bare (-111) surface of monoclinic HfO2, Cl atom (bonded to Ti) of intact adsorbed TiCl4, coverage 0.76 × 10¹⁴ cm⁻² / r²SCAN+rVV10 / Cl-Ti bond distance 2.19 Å / height above the topmost non-hydrogen atom of the adsorbate-free surface 3.3 Å